Mo_1 on Cu(111), unreacted with the surface by r2SCAN+rVV10 (remark: this method missed its lab check) -> adsorption energy relative to the isolated gas-phase atom (positive = exothermic) 2.54 eV
3R-MoS2 (R3m), P_Mo, with the pure elements as reservoirs by DFT-HSE06 (remark: a hybrid suits this metal reservoir poorly; not checked against measurements) -> formation energy with the Fermi level at midgap 5.11 eV, preferred defect charge q with the electron chemical potential at mid-gap -1 e, energy of formation for net charge 0 with the electron chemical potential at the VBM 5.56 eV, energy of formation for net charge -1 with the electron chemical potential at the VBM 5.77 eV
Sr-substituted Pbca ZrO2 (antipolar orthorhombic), Sr/(all cations) = 3.12%, compensating O vacancy site fraction = 1.56%, clamped to the polar phase's (111) plane at +2% biaxial strain, in its own lowest orientation, one quasi-random Zr31SrO63 cell by DFT (LDA) (remark: not checked against measurements) -> shortest cell edge in the pseudocubic setting 5.051 Å, median of the three pseudocubic lattice parameters 5.093 Å, longest pseudocubic lattice constant 5.265 Å
gaseous Co(OSi(OH)3)Cp by ωB97M-V//ωB97X-D3(BJ) -> 2S+1 (ground state) 4